Computed values

formula	symmetry	functional	surface formation energy [J m⁻²]
Pd5Se4 (001) surface	P2_1/c	RPBE	0.32